Crystal  Symmetry  System  Method  Softest optical mode frequency at q = 0 (negative if unstable) [cm^-1]
RhSn2  Fm-3m  biaxially strained by -1% in the (001) plane  PBEsol  138.6
B1 lead(II) sulfide  -  biaxially strained by +1% in the (111) plane  PET-OMAD-S (machine-learned potential)  60.52
Ti2RuZn  P4/mmm  -  PET-OMat-S (machine-learned potential)  150.0
NaSnH  P21/m  -  PBEsol  83.29